DFT results

tetragonal Nb4FeP(211) surface (space group P4/mcc, No. 124); r2SCAN; work function: 4.12 eV
W5Mn4Ru (space group P4/mmm), (203) surface; r2SCAN; specific surface energy: 2.69 J m-2